First-principles data

Compound, Space group, Case, Functional, Remark, Result
MoPt3, I4/mmm, "(100) surface, 7.7 Å film", BLYP, -, electron work function 5.02 eV
calcium chromium molybdenum oxide (CaCrMoO₆), "Cm, #8", -, DFT-PBEsol, -, density of states N(E) averaged over approximately EF ± 0.4 eV 0.332 states/eV per atom; spin polarization ratio near the Fermi energy 67.73 %; largest single-site spin moment (m_max) 1.046 μ_B
HgZnSSe, P2221, "(110) surface, 8.1 Å film", DFT-PBEsol, -, VBM depth below vacuum 5.66 eV
TlHfSe₂Cl(100) surface, "P2₁/m, #11", 8.2 Å film, DFT (r2SCAN), -, electron affinity χ 3.78 eV
lanthanum copper sulfide (LaCuS₂), "P3m1, #156", "(112̄0) slab, 10.1 Å film", DFT (r2SCAN), -, γ_surf 0.54 J m-2
ordered CsSrAs₀.₅Sb₀.₅, "P4mm, #99", "neutral strontium self-interstitial, 24-atom cell", DD-RSH-CAM, -, calculated E_LUMO − E_HOMO 1.096 eV
intermetallic BaCa₃Pd, "P6₃/mmc, #194", -, hybrid DFT (HSE06), doubtful: it includes the strain energy of another functional's geometry, E_form -0.33 eV/atom
calcium iridium cobalt silicide (CaIrCoSi₂), "I4̄m2, #119", "neutral interstitial oxygen, 25-atom cell, from the pure elements", hybrid DFT (HSE06), doubtful: it includes the strain energy of another functional's geometry, defect formation energy -1.46 eV
ScRuIn, -, "(10-10) film, about 11 Å thick (on the ordered crystal's own axes), with Si for the outermost In", HSE03, -, calculated VBM–CBM gap 0.00 eV
intermetallic La₂IrPd(110) surface, "Fm3̄m, #225", 10.1 Å film, DFT (r2SCAN), doubtful, density of states N(E) averaged over approximately EF ± 0.2 eV 0.569 states/eV per atom
intermetallic La₄Sn₃, "I4̄3d, #220", "neutral interstitial carbon, 28-atom cell, Sn-rich", DFT-PBEsol, -, defect formation energy 1.53 eV
NbCo3, -, "(0001) film, about 14 Å thick", DFT (r2SCAN), -, density of states N(E) averaged over approximately EF ± 0.2 eV 0.469 states/eV per atom; spin polarization ratio near the Fermi energy -48.42 %; largest single-site spin moment (m_max) 1.441 μ_B
Zr₅Se₃S, "Cm, #8", -, DFT-PBEsol, -, volume per atom 21.0 Å³ per atom
Hf3Mn2Pd, P4/mmm, -, PBEsol+DMFT, -, calculated VBM–CBM gap 0.00 eV
barium hafnium selenide (Ba₂HfSe₄), "I4/mmm, #139", "(100) slab, 12.8 Å film", r2SCAN+D3(BJ), -, electron affinity χ 3.57 eV
Ti2Pd2InSb, Fdd2, "neutral Ti interstitial, 24-atom cell", DFT (r2SCAN), -, maximum host-atom displacement 0.131 Å